## intermetallic RePt4 in I4/m, #87
r²SCAN results
mass density: 21.38 g/cc
atomization energy per atom: 6.16 eV per atom
density of states at the Fermi energy: 0.59 per eV per atom

## K3BP2 in Immm
r2SCAN+rVV10 results
mass density: 1.82 g/cc
energy above the lowest-energy combination of other phases: 17 meV atom⁻¹
atomization energy per atom: 3.22 eV per atom
expt.: K3BP2 (monoclinic): density = 1.802 g/cm³ (single crystal, X-ray density)

## lithium barium gold antimonide LiBaAuSb2 in P4/nmm, #129
r²SCAN results
mass density: 7.18 g/cc
energy above the lowest-energy combination of other phases: 34 meV atom⁻¹
atomization energy per atom: 3.24 eV per atom
density of states at the Fermi energy: 0.35 per eV per atom

## Y10Ge6C in P-31m, #162
r²SCAN results
mass density: 5.48 g/cc
energy above the lowest-energy combination of other phases: -4 meV atom⁻¹
atomization energy per atom: 5.17 eV per atom
density of states at the Fermi energy: 0.52 per eV per atom

## LiCoTiO4 in Imma
r2SCAN+rVV10 results
mass density: 4.41 g/cc
energy above the lowest-energy combination of other phases: 29 meV atom⁻¹
atomization energy per atom: 5.72 eV per atom

## Sr3H4S5 in P-3m1, #164
r2SCAN+rVV10 results
mass density: 2.60 g/cc
energy above the lowest-energy combination of other phases: 54 meV atom⁻¹
atomization energy per atom: 3.83 eV per atom

## HfTiH3 in Pma2
r²SCAN results
mass density: 8.23 g/cc
energy above the lowest-energy combination of other phases: 10 meV atom⁻¹
atomization energy per atom: 4.11 eV per atom
density of states at the Fermi energy: 0.19 per eV per atom

## Li3IBr2 in P-3m1, #164
r²SCAN results
mass density: 3.73 g/cc
energy above the lowest-energy combination of other phases: 30 meV atom⁻¹
atomization energy per atom: 3.04 eV per atom

## CdCrO4 (cadmium chromate) in Pmn2_1, #31
r2SCAN+rVV10 results
mass density: 4.81 g/cc
atomization energy per atom: 4.45 eV per atom
expt.: CdCrO4 (orthorhombic, Cmcm): density = 4.5 g/cm³ (298 K)

## CsSbO2 in C2/c
r2SCAN+rVV10 results
mass density: 5.16 g/cc
atomization energy per atom: 4.00 eV per atom

## Heusler AlHfRh2
r²SCAN results
mass density: 11.13 g/cc
energy above the lowest-energy combination of other phases: -25 meV atom⁻¹
density of states at the Fermi energy: 0.87 per eV per atom

## CaC2 (calcium acetylide) in Immm, #71
r2SCAN+rVV10 results
mass density: 3.40 g/cc
energy above the lowest-energy combination of other phases: 324 meV atom⁻¹
atomization energy per atom: 5.80 eV per atom
density of states at the Fermi energy: 0.24 per eV per atom
expt.: CaC2 (tetragonal, I4/mmm): density = 2.22 g/cm³ (298 K)